1. low-cristobalite SiO2(101) carrying 4.9 single (Q³) SiOH groups per 100 Å², reaction O-H* + Ti(OtBu)4 → O-Ti(OtBu)3* + tBuOH (first ligand exchange), computational cell spanning 1.63 nm^2: HSE06-D3(BJ)//r²SCAN+rVV10 (remark: not checked against measurements) E(pre-reaction complex) − E(surface) − E(gas-phase reactant) -1.34 eV, final-state energy with the by-product desorbed, referenced to the isolated reactants -1.21 eV, ΔE_rxn (separated reactants → separated products, best site found) -1.29 eV, ΔE (separated reactants → adsorbed products, before desorption) -0.97 eV, energy required to desorb the gaseous product -0.24 eV